First-principles data

Within DFT-HSE06, BiCl4Sb (P21, monoclinic) is found to have a calculated energy gap of 2.1 eV. bismuth orthotantalate (P2/c, monoclinic) was studied in DFT-HSE06, where its calculated energy gap equals 3.9 eV. Measurements on BiTaO4 (phase not stated) find a band gap of 2.7 eV.